DFT results

Task: estimate the PET-OMat-S (machine-learned potential) result for V2IrC (space group R3m) (uniaxial strain ∥ [11-20]: +1%).
Answer: lowest Γ-point phonon frequency excluding acoustic modes (imaginary reported as negative) 119.9 1/cm

Q: What does Stillinger-Weber (force field) give for ZnCd4S2Se3 (space group R3m) ((0001) biaxial strain, ε = +2%)?
A: The lowest Γ-point phonon frequency excluding acoustic modes (imaginary reported as negative) is 43.53 1/cm.

Task: estimate the PET-MAD-S 1.6 (machine-learned potential) result for BiTeF (space group P63mc) ((0001) biaxial strain, ε = -1%).
Answer: lowest Γ-point phonon frequency excluding acoustic modes (imaginary reported as negative) 12.60 1/cm

Q: What does EAM (force field) give for TaNiCo4 (space group F-43m)?
A: The lowest Γ-point phonon frequency excluding acoustic modes (imaginary reported as negative) is -54.51 1/cm.

Task: estimate the PET-OMat-S (machine-learned potential) result for HgZn4Te5 (space group R3m) (at a pressure of 0.5 GPa).
Answer: lowest Γ-point phonon frequency excluding acoustic modes (imaginary reported as negative) 21.34 1/cm

Task: estimate the r2SCAN result for IrAgCuAl (space group F-43m).
Answer: lowest Γ-point phonon frequency excluding acoustic modes (imaginary reported as negative) 133.3 1/cm

Q: What does r2SCAN give for Cd2HgMgS4 (space group Pmm2)?
A: The lowest Γ-point phonon frequency excluding acoustic modes (imaginary reported as negative) is 29.62 1/cm.

Q: What does r2SCAN+D3(BJ) give for BiSbAlS4Br (space group Cm) (-0.8% biaxial strain in the (001) plane)?
A: The lowest Γ-point phonon frequency excluding acoustic modes (imaginary reported as negative) is 52.56 1/cm.